At the DFT-r2SCAN level, the (100) surface of tetragonal SnCaO2S (space group P4mm, No. 99) (half a layer of SnOS termination above CaO, from the bulk band edges) shows an E_vac − E_CBM of 5.0 eV. At the DFT-HSE06 level, the (101) surface of tetragonal ThGeO4 (space group I41/amd, No. 141) (Th termination above 2 O, from the bulk band edges) shows an E_vac − E_CBM of 0.2 eV. According to DFT-HSE06, the (0001) surface of rhombohedral HfPdF6 (space group R-3, No. 148) (half a layer of Pd termination above 3 F, from the bulk band edges) has an E_vac − E_CBM of 5.0 eV. According to DFT-HSE06, the (110) surface of orthorhombic GaAgTeS (space group I212121, No. 24) (AgGaTe2 termination above S, from the bulk band edges) has an E_vac − E_CBM of 4.2 eV. At the DFT-HSE06 level, the (100) surface of cubic ordered Sn0.5Si0.5F3 (space group Fm-3m, No. 225) (F termination above SnSiF4, from the bulk band edges) shows an E_vac − E_CBM of 2.8 eV. According to DFT-HSE06, the (110) surface of tetragonal Ga2TeS2 (space group I41md, No. 109) (Ga termination above half a layer of S and Te, from the bulk band edges) has an E_vac − E_CBM of 3.1 eV. According to r²SCAN+rVV10, the (001) surface of monoclinic ordered MgSnAs0.5P1.5 (space group C2, No. 5) (half a layer of As termination above Mg, from the bulk band edges) has an E_vac − E_CBM of 3.3 eV. According to DFT-r2SCAN, the (010) surface of LaCuTeS (space group P21/c) (ending in La over Te, from the bulk band edges) has an E_vac − E_CBM of 2.5 eV. At the r²SCAN+rVV10 level, the (11-20) surface of rhombohedral C8H2Mn2O6 (space group R-3, No. 148) (MnO termination above O, from the bulk band edges) shows an E_vac − E_CBM of 2.9 eV. According to DFT-HSE06, the (100) surface of monoclinic Zn6Ba3Si4TeO20 (space group C2/m, No. 12) (2 O termination above O, from the bulk band edges) has an E_vac − E_CBM of 3.5 eV. At the DFT-HSE06 level, the (112) surface of Ruddlesden–Popper Zr2Ba3O7 (Ba (out of BaO) termination above O (out of BaO) and 2 O, from the bulk band edges) shows an E_vac − E_CBM of 0.2 eV. At the DFT-HSE06 level, the (110) surface of AgGaS2 (space group Pna21) (ending in AgS over Ag, from the bulk band edges) shows an E_vac − E_CBM of 4.5 eV. According to DFT-r2SCAN, the (11-1) surface of monoclinic ordered BeSiAs1.5P0.5 (space group C2, No. 5) (BeSiAsP termination above BeAs, from the bulk band edges) has an E_vac − E_CBM of 4.1 eV. At the DFT-r2SCAN level, the (201) surface of orthorhombic AlYGeO5 (space group Pbam, No. 55) (O termination above O, from the bulk band edges) shows an E_vac − E_CBM of 2.2 eV. According to DFT-HSE06, the (001) surface of monoclinic WRb2Br6 (space group C2/m, No. 12) (RbBr3 termination above W, from the bulk band edges) has an E_vac − E_CBM of 4.5 eV. At the DFT-HSE06 level, the (21-30) surface of VS (space group P63/mmc) (ending in S over 2 V, S and S, from the bulk band edges) shows an E_vac − E_CBM of 2.7 eV. At the DFT-HSE06 level, the (101) surface of tetragonal Al2BiS4 (space group P4/nnc, No. 126) (half a layer of S termination above half a layer of Al, half a layer of S, S, Al, S and Bi, from the bulk band edges) shows an E_vac − E_CBM of 3.8 eV. At the DFT-r2SCAN level, the (101) surface of powellite (MoCaO4) (O termination above O, Mo and O, from the bulk band edges) shows an E_vac − E_CBM of 5.5 eV. At the DFT-HSE06 level, the (011) surface of orthorhombic AlZnAg2F7 (space group Imma, No. 74) (F termination above F and 2 F, from the bulk band edges) shows an E_vac − E_CBM of 5.1 eV. At the DFT-r2SCAN level, the (10-11) surface of ε-In2S3 (S termination above In, from the bulk band edges) shows an E_vac − E_CBM of 5.8 eV. At the DFT-HSE06 level, the (100) surface of cubic ScF3 (half a layer of F termination above ScF2, from the bulk band edges) shows an E_vac − E_CBM of 3.4 eV. At the DFT-HSE06 level, the (101) surface of Lu2TiO5 (space group Pnma) (ending in O over Ti, Lu, O, 2 O, O, O, Ti, Lu, LuO and O, from the bulk band edges) shows an E_vac − E_CBM of 2.2 eV. According to DFT-r2SCAN, the (010) surface of triclinic Cu3La8O16 (space group P1, No. 1) (2 O termination above La, from the bulk band edges) has an E_vac − E_CBM of 4.2 eV. At the r²SCAN+rVV10 level, the (100) surface of orthorhombic C9H11ClCuN6 (space group Pmn21, No. 31) (H termination above H and N, from the bulk band edges) shows an E_vac − E_CBM of 3.3 eV. According to DFT-r2SCAN, the (10-10) surface of trigonal ordered Cd0.2Zn0.8S (space group P3m1, No. 156) (Cd2Zn3S5 termination above Zn5S5, from the bulk band edges) has an E_vac − E_CBM of 3.9 eV. At the r²SCAN+rVV10 level, the (100) surface of monoclinic SiTeS (space group P21/c, No. 14) (Te termination above S, from the bulk band edges) shows an E_vac − E_CBM of 3.6 eV. At the DFT-HSE06 level, the (11-20) surface of wurtzite MnSe (MnSe termination above MnSe, from the bulk band edges) shows an E_vac − E_CBM of 3.3 eV. According to DFT-HSE06, the (001) surface of monoclinic NbAlO4 (2 O termination above Al, from the bulk band edges) has an E_vac − E_CBM of 3.2 eV. According to DFT-HSE06, the (120) surface of wadsleyite (Mg2SiO4) (2 O (out of Mg4O8) termination above Si, Mg4O6 (out of Mg4O8) and Si, from the bulk band edges) has an E_vac − E_CBM of 1.3 eV. According to DFT-HSE06, the (001) surface of T′-CuNd2O4 (space group I4/mmm, No. 139) (half a layer of CuO2 termination above Nd, from the bulk band edges) (remark: 4f levels left out) has an E_vac − E_CBM of 4.6 eV. At the DFT-r2SCAN level, the (01-18) surface of CaAg2(CO3)2 (space group R-3) (ending in O over AgO, from the bulk band edges) shows an E_vac − E_CBM of 3.8 eV. At the r²SCAN+U level, the (01-1) surface of rhodonite (MnSiO3) (half a layer of O termination above Mn (out of MnO), O (out of MnO), half a layer of O and Si, from the bulk band edges) shows an E_vac − E_CBM of 3.0 eV.